First-principles data

1. corundum (Al2O3), Hf–O complex (Hf_{Al}–O_{i}), charge -1, C1 symmetry: HSE06 at r²SCAN's lattice mean bond length d_O–Al from the defect O to its 2 nearest Al atoms (80-atom host supercell, 1×1×1 k-mesh) 1.896 Å